1. diffusion of the Rh vacancy along the coincidence interface of RhAl(110) with O-terminated α-quartz SiO2(0001), matched at 10:6 surface cells, rotated by 0°, SiO2 strained by 0.9% and -1.1%: PBEsol (remark: the same calculation in r2SCAN missed its lab check; an idealized interface; metastable, as the host can rebuild around the defect) migration barrier (along [001]) 2.60 eV, migration barrier (along [1-10]) 2.84 eV, migration barrier in the easiest direction minus the bulk's -0.97 eV, migration barrier in the easiest direction minus the bulk's, plus the segregation energy -2.57 eV
2. the gas-phase reaction Ru(CH2CHCHCH2)(CO)3 → Ru(CH2CHCHCH2)(CO)2 + CO: PBE0-D3(BJ) (remark: the same calculation in ωB97M-V missed its lab check) reaction enthalpy at 298 K 178.7 kJ/mol, reaction entropy at 298 K and 1 bar 163 J/(mol K)
3. polar orthorhombic (Pca21) ZrO2 with Ga on 6.25% of the cation sites and compensating vacancies on 1.56% of the O sites, (111) film at +3% biaxial strain, one quasi-random Zr30Ga2O63 cell, single domain, axis 1 the long one and 3 along the polarization as counted from fluorite: r²SCAN+rVV10 (remark: not checked against measurements; the polar phase is strongly distorted) piezoelectric constant e33 -1.24 C/m², piezoelectric constant e31 -1.86 C/m², piezoelectric constant e32 -1.45 C/m², piezoelectric constant e15 0.03 C/m², piezoelectric constant e24 0.85 C/m²
4. thermal ALD of IrAl on Al/Ir-terminated IrAl(110) from Ir(Me-amd)(CO)2, then Al(CH3)3, doses: 10 Pa for 2 s then 100 Pa for 10 s, with 5 s purges, Me-amd: N,N'-dimethylacetamidinate: a mean-field microkinetic model on r²SCAN+rVV10//rev-vdW-DF2 (worse than guessing on published processes) (remark: this model missed its lab check; growth from the precursor alone may be false; the precursor already loosens a ligand as it lands; the model has no sink for the precursor's carbon, so any that stays limits growth; unlimited, CVD-like growth from an endless supply of gas, off the film's composition, with solid C favoured) net Al growth per cycle (200 °C) 0.00 atoms/nm², net Ir growth per cycle (200 °C) 3.1 atoms/nm², net Al growth per cycle (300 °C) 0.011 atoms/nm², net Ir growth per cycle (300 °C) 280 atoms/nm², net Al growth per cycle (400 °C) 8.3 atoms/nm², net Ir growth per cycle (400 °C) 3300 atoms/nm²
5. organosilicate glass (SiCOH) with CH2 as a quarter of its bridges (modelled as Si32C16O48H32), reaction Si-C + NH3 → Si-NH2 + H-C of one molecule with one Si-C bond, at one 1.87 Å bond picked as typical, with the attacked Si bonded to 2 O and 2 C, and the leaving C to 2 H and 2 Si at angles of 108°, 108° and 120° to the bond: r²SCAN on r²SCAN+rVV10 geometries (remark: barely checked against measurements; the glass is a bond-switching model; probably about 0.2 eV too low, to judge by coupled cluster on molecules) transition-state energy (relative to the free gas and the empty glass) 2.57 eV, activation barrier (from the molecule's lowest state beside the bond) 2.63 eV
6. low-density non-crystalline InGaZnO4 (mass density 4.75 g/cm³), O atom (bonded to 2 In and 1 Zn; 2.52 Å from the defect) at an O vacancy (charge 0; the missing O was bonded to 3 In; nearest metals In at 1.9 Å, In at 2.0 Å, In at 3.0 Å, Zn at 3.3 Å and In at 3.6 Å): r2SCAN (remark: such values missed their lab check; a learned potential made the glass) quadrupole coupling C_Q of ¹⁷O 5.43 MHz, field-gradient asymmetry η 0.32
7. a-MoO3 surface (4.1 OH nm⁻²) representing the native oxide of molybdenum, reaction O-H* + MoO2(acac)2 → O-MoO2(acac)* + Hacac (MoO2(acac)2 = bis(acetylacetonato)dioxomolybdenum), 1.46 nm² cell, gas at 10 Pa: transition-state theory on r²SCAN+rVV10 (remark: this method missed its lab check on sticking probabilities; a structure isn't fully relaxed; from a constrained structure, not a true saddle; one patch of a glass that a learned potential made; with estimated vibrations) log10 of the net rate per site in s⁻¹, ignoring competing reactions (150 °C) -11.6, log10 of the net rate per site in s⁻¹, ignoring competing reactions (250 °C) -7.3, log10 of the net rate per site in s⁻¹, ignoring competing reactions (350 °C) -6.0, log10 of the net rate per site in s⁻¹, ignoring competing reactions (450 °C) -5.7
8. (111)-oriented CoSi2 with a bare surface ending in the atomic planes Si, Co, Si, O atom (bonded to O, and to Si and Co of the surface; one of 2 alike) of intact adsorbed O3, coverage 0.91 per nm²: RPBE ΔSCF on r²SCAN+rVV10 geometries (remark: its lab check passed, but had no case like this; at best metastable, as a reacted form is lower) core-level O 1s binding energy (from the Fermi level, calibrated to one measured line) 531.76 eV
9. N dangling bond (backed by two Si) near the interface of Si3N4 on the polar faces of GaN, 3.3 Å into the amorphous Si3N4 from interface 2, the N face, (000-1), of GaN against Si3N4, total charge 0, reaction: N-H → bare N + H on a nearby anion: RPBE (remark: one path at one site in one model; the reactants have a lower arrangement; not checked against measurements) forward barrier 1.63 eV, reaction energy (final less initial state) 1.28 eV
10. wurtzite-structure AlN containing 16.7 at.% zinc and 16.7 at.% hafnium relative to total cations, (0001) film at -3% biaxial strain, one quasi-random Al32Zn8Hf8N48 cell, single domain: PBEsol (remark: the same calculation in r2SCAN+rVV10 missed its lab check) piezoelectric constant d33,f of a clamped film (along its normal) 4.61 pm/V
11. Sc-doped polar orthorhombic HfO2 (Pca2₁) with Sc on 12.5% of cation sites and charge-compensating vacancies on 3.12% of O sites, stress-free, one quasi-random Hf28Sc4O62 cell, single domain, axis 1 the long one and 3 along the polarization as counted from fluorite: HSE06 (remark: not checked against measurements) elastic constant C11 356 GPa, elastic constant C22 400 GPa, elastic constant C33 400 GPa, elastic constant C23 128 GPa, elastic constant C13 101 GPa, elastic constant C12 136 GPa
12. gas-phase ion-pair formation e⁻ + InMe → In⁺ + CH3⁻ + e⁻: PBE0-D3(BJ)//ωB97X-D3(BJ) (remark: not checked against measurements) thermochemical threshold energy at 0 K 8.04 eV
13. scission of surface-bound CH2NH into surface-bound CH2 and NH on Rh(111): harmonic transition-state theory on r²SCAN+rVV10//rev-vdW-DF2 (remark: the same calculation in rev-vdW-DF2 missed its lab check on barriers; the slab's lower magnetic state isn't used) log10 of the forward rate constant in s⁻¹ (200 °C) 0.0, log10 of the forward rate constant in s⁻¹ (300 °C) 2.5, log10 of the forward rate constant in s⁻¹ (400 °C) 4.2, log10 of the backward rate constant in s⁻¹ (300 °C, per site at unit coverages) -2.3, log10 of the reaction probability per collision from the gas (300 °C) 0.0
14. interstitial H in a non-crystalline In-Ga-Zn mixed oxide (In:Ga:Zn = 4:1:1 by moles of metal): r2SCAN (remark: a learned potential made the glass; not checked against measurements) standard deviation over sites of the lowest single-hop barrier (charge +1, the proton moves to another O) 0.16 eV
15. β-Si3N4 [P63/m], Si_N-V_N, on the N site with 3 Si neighbours at a mean 1.74 Å and the N site with 3 Si neighbours at a mean 1.74 Å, net spin 1 μB at charge -1 and 0 μB at charge -2: DD-r²SCAN (remark: one charge is never the lowest (negative U); such values missed their lab check) emission width at 0 K (electron capture at charge -1) 0.50 eV, emission width at 0 K (hole capture at charge -2) 0.54 eV
16. Co at the [001] Σ13 (510) symmetric tilt grain boundary in fcc Cu, one solute atom per 0.98 nm²: r2SCAN (remark: only its sign was checked against measurements) Rice-Wang change in the work of separation per solute atom (negative if embrittling) (solute left where the cleavage finds it) 0.23 eV, change in the work of separation per area (solute left where the cleavage finds it) 0.04 J/m²
17. neutral Ga atom interacting with a neutral Ag atom in vacuum, lowest electronic state found, relative to the separate atoms: scalar-relativistic Hartree-Fock (remark: not checked against measurements) interaction energy (0.3 Å apart) 9076.6 eV, interaction energy (0.35 Å apart) 6068.2 eV, interaction energy (0.4 Å apart) 4235.4 eV, interaction energy (0.45 Å apart) 3062.0 eV, interaction energy (0.5 Å apart) 2184.1 eV, interaction energy (0.6 Å apart) 1156.7 eV
18. rock salt MgO, C_O, charge +2, spin 1, about C2v symmetry: DD-PBE0 on HSE06 geometries (remark: such values missed their lab check; this charge is never the stable one; not corrected for spin contamination; values under 150 MHz may be the supercell's) zero-field splitting D (spin-spin part only) 22902 MHz, size of the zero-field splitting E (spin-spin part only) 64 MHz
19. a Si dangling bond (backed by two Si and one O) near the interface of SiO2 on Si(001) under 1.5% biaxial compression, 0.8 Å into the Si from interface 2: HISS (remark: one site in one model; the same calculation in HSE06 failed its lab check) transition level above valence band of Si (+1/0) 0.60 eV
20. amorphous multicomponent oxide with In, Ga and Zn cations in a mole ratio of 4:2:3, H atom (neighbours Ga at 1.59 Å (which has 3 O); nearest O at 2.50 and 2.60 Å) at an O vacancy holding one H (charge 0; as H on metal; the missing O was bonded to 1 In, 1 Ga and 2 Zn; nearest metals In at 1.7 Å, In at 2.2 Å, In at 2.3 Å, Zn at 2.9 Å and Ga at 3.4 Å): r2SCAN (remark: a learned potential made the glass; this form is never the stable one in HSE06) net s spin on the atom (in its PAW sphere) 0.002 electrons
21. reaction MoCl5(g) → Mo(s) + 5/2 Cl2(g): ωB97M-V with measured sublimation enthalpies (remark: this method missed its lab check) reaction enthalpy at 298 K 3.72 eV
22. TiN [Fm-3m], under a constant hydrostatic pressure of 4 GPa, in tension along [111], other stresses relaxed, stress and strain counted from the hydrostatic state: RPBE (remark: not checked against measurements; in r2SCAN an instability sets in before the peak) ideal tensile strength (first peak of the true stress) 102.3 GPa, engineering tensile strain at the peak stress 42.5 %
23. amorphous HfO2 with a surface OH density of 6.7 nm⁻², Si atom (in Cl5Si2; bonded to 3 Cl and Si) of reacted Si2Cl6 (split into Cl5Si2 (on O) and Cl (with no bond to the surface)), coverage 0.84 per nm²: r²SCAN+rVV10 (remark: one small patch, and a learned potential made the glass; other products may be lower) shortest bond length Si-Cl 2.04 Å, longest bond length Si-Cl 2.07 Å, bond length Si-Si 2.36 Å, height above the adsorbate-free surface's top heavy atom 0.6 Å
24. SrTiO3–BaTiO3 perovskite superlattice with (001) orientation, 1 and 3 cation planes in turn, stress-free, space group Cm, pseudocubic axes a ≤ b, single domain at 0 K and fixed strain: LDA (remark: the same calculation in r2SCAN+rVV10 missed its lab check; functionals disagree over twofold along one direction; the cell is polar, so this may be a frozen ferroelectric's response; omits the quantum motion that keeps real SrTiO3 non-polar) lowest principal static permittivity 80.6, middle principal static permittivity 166, highest principal static permittivity 168